DFT results

α-cristobalite SiO2(101) with 4.9 single silanols per nm², reaction O-B(OEt)2* + H2O → O-B(OH)(OEt)* + EtOH (co-reactant's ligand exchange; following O-H* + B(OEt)3 → O-B(OEt)2* + EtOH; the grafted B is bonded to one O of the surface), 1.63 nm² cell by r2SCAN+rVV10 => lower bound on the magnitude of the TS imaginary frequency 702 cm⁻¹
amorphous In-Ga-Zn oxide (In:Ga:Zn = 1:1:4), O atom (bonded to 4 Zn; 3.42 Å from the defect) at interstitial H (charge -1; as a hydroxyl; nearest metals Zn at 2.5 Å, Zn at 2.5 Å, Zn at 2.5 Å, Zn at 2.8 Å and Ga at 3.2 Å) by LAK on r2SCAN geometries (remark: such values missed their lab check; a learned potential made the glass; it may ionize in a larger cell; metals trap two of the electrons, and in HSE06 such forms are almost never as stable as charge +1; the sign means little, as η is near 1) => ¹⁷O C_Q 2.23 MHz
H<sub>2</sub>O* → OH* + H* on Rh(211) precovered with 1.7 hfac nm⁻², 1.78 nm² cell, hfac: hexafluoroacetylacetonate by optB88-vdW//rev-vdW-DF2 (remark: the same calculation in rev-vdW-DF2 missed its lab check on clean surfaces' barriers; the layer has a lower arrangement that the search missed; counts from the reactant's rearranged layer; the search may have missed a lower arrangement of the layer; any barrier to entering the layer is left out) => E<sub>TS</sub> − E(gas-phase reactant) 0.04 eV
zinc(II) oxide, Al<sub>Zn</sub>–Ag<sub>Zn</sub>, charge +1, C1 symmetry, local vibrational mode: the 5th highest of 8, in a phonon gap by DFT (r2SCAN) (remark: its lab check passed, but had no case like this) => ν<sub>harm</sub> 343 cm⁻¹
gallium dangling bond back-bonded to three nitrogen atoms near the interface of SiO<sub>2</sub> on polar Al<sub>0.25</sub>Ga<sub>0.75</sub>N faces, 0.6 Å into the Al0.25Ga0.75N from interface 1, the metal face, (0001), of Al0.25Ga0.75N against SiO2, total charge 0, reaction: Ga-H + H′2 → Ga-H′ + HH′ by hybrid DFT (HSE06) (remark: one path at one site in one model; not checked against measurements) => energy change of the reaction (products minus reactants) 0.00 eV
reaction MoCp2Cl2(g) + 5/4 HCOOH(g) → Mo(s) + 7/4 CpH(g) + 5/2 CO(g) + 2 HCl(g) by r2SCAN+rVV10//rev-vdW-DF2 (remark: this method missed its lab check, putting depositions too far uphill) => ΔE<sub>el</sub> for the reaction 4.53 eV, reaction Gibbs energy at 200 °C with all gaseous species at partial pressures of 1 bar 1.07 eV, reaction Gibbs energy at 300 °C with all gaseous species at partial pressures of 1 bar 0.44 eV, reaction Gibbs energy at 400 °C with all gaseous species at partial pressures of 1 bar -0.18 eV
gaseous W(CO)4(thf), name: tetracarbonyl(tetrahydrofuran)tungsten by ωB97X-D3(BJ) => zero-point energy correction 4.175 eV
Ta segregant at the Ti-terminated Rh(111)/TiN(111) coincidence interface, areal solute density 1/1.00 nm⁻², commensurate 16:13 surface cells, θ = 13.9°, ε(TiN) = -0.4%, -0.4% by DFT (r2SCAN) (remark: not checked against measurements; an idealized interface, with no sites tried inside the TiN) => energy change on moving the solute from a substitutional site in bulk Rh to the most stable segregation site 0.21 eV
Sb adsorbed on free-standing monolayer 1T-ZrS<sub>2</sub> by rev-vdW-DF2 (remark: such values missed their lab check) => charge-state transition level (0/-1) referenced to the VBM 1.17 eV, charge-state transition level (0/-1) under the CBM -0.03 eV, absolute (0/-1) transition level (vacuum level = 0) -5.42 eV
aqueous cleavage of the Si-Si bond of SiH2-Si on an edge of a ten-atom cage cut from silicon and capped with H, as on a (100) face (a cluster model of silicon) by acid hydrolysis with H3O⁺, 3 additional explicit water molecules, 1 M etchant, direct pathway without adduct formation by r2SCAN-D4/SMD//B3LYP-D4 (remark: this method missed its lab check; probably too high, as the hydronium must stay beside the bond) => activation free energy at 25 °C (largest rise from the reactants or any earlier minimum) 166.2 kJ mol⁻¹, log10(k<sub>Eyring</sub>/s⁻¹) per bond at 25 °C with 1 mol/L etchant -16.3
amorphous In-Ga-Zn-O (In:Ga:Zn = 1:2:1), O atom (bonded to 2 Ga and 1 Zn at 1.81 to 1.95 Å), quenched structure 6, no defects by r2SCAN with semicore states (remark: such values missed their lab check; a learned potential made the glass) => ¹⁷O C_Q 4.87 MHz
bare Ag(111), ordered monolayer of the sulfonic acid C10H5F17O3S (R-SO3H → RSO3* + ½ H2, R = 1H,1H,2H,2H-perfluorodecyl), 3.47 molecules per nm², 1 per cell by optB88-vdW on rev-vdW-DF2 geometries (remark: not checked against measurements) => reaction energy per molecule relative to the uncoated surface and gas-phase molecules (negative = favorable) -2.20 eV
amorphous In-Ga-Zn oxide (In:Ga:Zn = 2:3:1), In atom (with a share of the trapped electrons; neighbours O at 2.12, 2.19, 2.23 and 2.45 Å; nearest metal In at 2.75 Å; 2.91 Å from the defect) at interstitial H (charge -1; as a hydroxyl; nearest metals Ga at 2.5 Å, In at 2.7 Å, Ga at 2.9 Å, In at 2.9 Å and Ga at 3.1 Å) by DFT (r2SCAN) (remark: a learned potential made the glass; metals trap two of the electrons, and in HSE06 such forms are almost never as stable as charge +1) => additional s electron count in the atom's sphere compared with its defect-free value 0.13
H<sub>2</sub> adsorbed on the Si-terminated TaSi<sub>2</sub>(10-12) surface pre-covered by 9.2 Cl nm⁻², periodic surface cell of 1.53 square nanometres by rev-vdW-DF2 (remark: the surface itself rearranges; the layer rearranges into a lower form than its reference; may include a further rebuilding of the surface; the layer is metastable) => d(H–H) in the adsorbate 0.75 Å
gallium(III) nitride, Si<sub>Ga</sub>–Li<sub>Ga</sub>, charge +1, spin 1, about C1 symmetry, nucleus: Ga with 4 N at 1.93 to 1.98 Å, 1.94 Å from the atom with the most spin by DD-PBE0 on HSE06 geometries => ⁶⁹Ga quadrupolar coupling constant C<sub>Q</sub> -11.2 MHz, net spin within the atom's Voronoi cell -0.004 electrons
amorphous indium gallium oxide with an atomic In:Ga ratio of 1:1, In atom (with a share of the trapped electrons; neighbours O at 2.09, 2.11, 2.40 and 2.40 Å; nearest metal In at 2.80 Å; 2.63 Å from the defect) at interstitial H (charge -1; as a hydroxyl; nearest metals In at 2.5 Å, In at 2.5 Å, In at 2.6 Å, In at 2.8 Å and Ga at 3.0 Å) by HSE06 on r2SCAN geometries (remark: such values missed their lab check, which had only other elements; a learned potential made the glass; metals trap two of the electrons, and in HSE06 such forms are almost never as stable as charge +1; includes a lasting rearrangement of the glass) => ¹¹⁵In NQCC (C_Q) 375 MHz, asymmetry parameter of the nuclear quadrupole interaction 0.81